First-principles data

We ran RPBE on the Si(Fe) defect in bcc Fe (remark: this method missed its lab check) and found that its defect relaxation volume is 1.6 Å^3, its strain derivative of the formation energy under tensile biaxial strain in the (110) plane is -19 meV/% and its strain derivative of the defect formation energy under uniaxial tension along [100] is -5 meV/%.
We ran HSE06 on the Ag(Ga) defect in GaN (energetically preferred configuration in each charge state) (remark: not checked against measurements) and found that its defect relaxation volume in charge state -2 at E_F = E_VBM is 9.7 Å^3, its relaxation volume in charge state -2 with the Fermi level at the conduction band minimum is -2.5 Å^3, its strain derivative of the defect formation energy, dE_f/dε, for biaxial tension in the (001) plane, q = -2, E_F at the VBM is -133 meV/% and its formation energy change per unit tensile strain under [100] uniaxial stress, q = -2, E_F at the valence band maximum is -45 meV/%.
We ran r2SCAN on the Ru(i) defect in cubic RuAl (space group Pm-3m) (remark: a host atom left its site as it relaxed) and found that its point-defect relaxation volume from a 216-site supercell calculation is 27.2 Å^3, its distance from the point-defect atom to the closest ruthenium atom is 2.26 angstrom and its Bader charge of the Ru defect atom is -1.36 e.
We ran HSE06 on the Co(i) defect in 4H-SiC (energetically preferred configuration in each charge state) (remark: not checked against measurements) and found that its defect relaxation volume in charge state -1 at E_F = E_VBM is 7.7 Å^3, its relaxation volume in charge state -1 with the Fermi level at the conduction band minimum is 7.3 Å^3, its strain derivative of the defect formation energy, dE_f/dε, for biaxial tension in the (001) plane, q = -1, E_F at the VBM is -163 meV/% and its formation energy change per unit tensile strain under [100] uniaxial stress, q = -1, E_F at the valence band maximum is -65 meV/%.